{"formula": "otherwise saturated H/Si(001)-(2×1) surface", "case": "reaction Ga(CH3)2* + H* → GaCH3* + CH4(g) (elimination from an adsorbed fragment; the group's CH3 leaves with the other site's H) at neighbouring atoms of two dimers in one row (Ge-Ga(CH3)2 and Ge-H), 2.36 nm² cell", "xc": "HSE06-D3(BJ)//r2SCAN+rVV10 with a ωB97M-V cluster correction", "remark": "not checked against measurements", "Ea [eV]": 1.98, "transition-state energy relative to the adsorbed products [eV]": 1.81}